DFT results

YCuTe2 in P3m1 was studied in r2SCAN, where its rigidity modulus equals 26 GPa and its Young's modulus equals 68 GPa.